With HSE06+SOC, we obtain for p-type conduction in LaInSe2 (Amm2) a (S²σ/τ)_max at T = 300 K of 5.1 ×10¹⁰ W/(m K² s), a (S²σ/τ)_max at T = 600 K of 19 ×10¹⁰ W/(m K² s) and a (S²σ/τ)_max at T = 900 K of 39 ×10¹⁰ W/(m K² s).

Calculations on p-type conduction in PbS2 (lead(IV) sulfide) (Pa-3) with r²SCAN+SOC (remark: The undoped crystal's own electrons and holes change the coefficient by 10 μV/K or more up to 10¹⁹ per cm³ at 900 K, and the second set's often at heavier doping and lower temperature too. Those values hang on the gap, and on giving electrons and holes the same relaxation time. r2SCAN usually makes a gap too narrow. HSE06 gives these bands a gap of 1.00 eV) yield a (S²σ/τ)_max at T = 300 K of 6.0 ×10¹⁰ W/(m K² s), a (S²σ/τ)_max at T = 600 K of 17 ×10¹⁰ W/(m K² s) and a (S²σ/τ)_max at T = 900 K of 31 ×10¹⁰ W/(m K² s).

Calculations on electron transport in zircon-type thulium vanadate with hybrid DFT (HSE06) yield a (S²σ/τ)_max at T = 300 K of 4.4 ×10¹⁰ W/(m K² s), a (S²σ/τ)_max at T = 600 K of 12 ×10¹⁰ W/(m K² s) and a (S²σ/τ)_max at T = 900 K of 20 ×10¹⁰ W/(m K² s).

Calculations on p-type conduction in Ba2Ca2Sb2O (I4/mmm) with HSE06+SOC yield a maximum power factor per unit relaxation time (PF/τ) for Seebeck magnitudes ≥ 100 μV/K at 900 K of 14 ×10¹⁰ W/(m K² s).

With r²SCAN+SOC, we obtain for holes in Mg2Si2AsP3 (C2) a (S²σ/τ)_max at T = 300 K of 28 ×10¹⁰ W/(m K² s), a (S²σ/τ)_max at T = 600 K of 52 ×10¹⁰ W/(m K² s) and a (S²σ/τ)_max at T = 900 K of 62 ×10¹⁰ W/(m K² s).

With r²SCAN+SOC, we obtain for p-type conduction in KNaSO4 (P3m1) (remark: The holes are so heavy that they may hop rather than move in bands, which the calculation assumes) a (S²σ/τ)_max at T = 300 K of 18 ×10¹⁰ W/(m K² s), a (S²σ/τ)_max at T = 600 K of 18 ×10¹⁰ W/(m K² s) and a (S²σ/τ)_max at T = 900 K of 17 ×10¹⁰ W/(m K² s).

Calculations on electrons in Lu2ZrO5 (Cmcm) with HSE06+SOC yield a maximum power factor per unit relaxation time (PF/τ) for Seebeck magnitudes ≥ 100 μV/K at 300 K of 2.9 ×10¹⁰ W/(m K² s), a maximum power factor per unit relaxation time (PF/τ) for Seebeck magnitudes ≥ 100 μV/K at 600 K of 8.1 ×10¹⁰ W/(m K² s) and a maximum power factor per unit relaxation time (PF/τ) for Seebeck magnitudes ≥ 100 μV/K at 900 K of 20 ×10¹⁰ W/(m K² s).

With r²SCAN+SOC, we obtain for p-type conduction in CuGaSeS (Cc) (remark: The undoped crystal's own electrons and holes change the coefficient by 10 μV/K or more up to 10¹⁸ per cm³ at 900 K, and the second set's often at heavier doping and lower temperature too. Those values hang on the gap, and on giving electrons and holes the same relaxation time. r2SCAN usually makes a gap too narrow. HSE06 gives these bands a gap of 1.72 eV) a (S²σ/τ)_max at T = 300 K of 14 ×10¹⁰ W/(m K² s), a (S²σ/τ)_max at T = 600 K of 40 ×10¹⁰ W/(m K² s) and a (S²σ/τ)_max at T = 900 K of 63 ×10¹⁰ W/(m K² s).